DFT results

In-Ga-O in the amorphous phase (In:Ga at. ratio 1:5), O atom (bonded to 2 In and 2 Ga at 1.96 to 2.32 Å), defect-free, quenched sample 1 | HSE06 on r²SCAN geometries (remark: such values missed their lab check; a learned potential made the glass) | ¹⁷O quadrupole coupling C_Q (eQV_zz/h): 1.31 MHz
amorphous InGaZnO4, O atom (bonded to 1 In, 1 Ga and 2 Zn; 2.86 Å from the defect) at an O vacancy holding one H (charge +1; as H on metal; the missing O was bonded to 1 In, 1 Ga and 2 Zn; nearest metals Ga at 2.0 Å, Zn at 2.2 Å, Zn at 2.4 Å, In at 3.0 Å and Ga at 3.1 Å) | r²SCAN (remark: such values missed their lab check; a learned potential made the glass) | ¹⁷O quadrupole coupling C_Q (eQV_zz/h): 3.12 MHz | quadrupole asymmetry parameter η: 0.62
In-Zn-O in the amorphous phase (In:Zn at. ratio 1:3), O atom (bonded to 4 Zn; 3.50 Å from the defect) at an O vacancy (charge 0; the missing O was bonded to 1 In and 3 Zn; nearest metals Zn at 1.6 Å, Zn at 1.8 Å, In at 1.9 Å, Zn at 3.1 Å and Zn at 3.2 Å) | LAK on r²SCAN geometries (remark: such values missed their lab check; a learned potential made the glass; it may ionize in a larger cell; the sign means little, as η is near 1) | ¹⁷O quadrupole coupling C_Q (eQV_zz/h): 1.77 MHz
amorphous In-Ga-Zn-O (In:Ga:Zn = 10:1:1), O atom (bonded to 3 In; 1.64 Å from the defect) at interstitial H (charge +1; as a hydroxyl; nearest metals In at 2.7 Å, In at 2.7 Å, In at 2.8 Å, In at 2.8 Å and In at 2.9 Å) | LAK on r²SCAN geometries (remark: such values missed their lab check; a learned potential made the glass) | ¹⁷O quadrupole coupling C_Q (eQV_zz/h): 3.76 MHz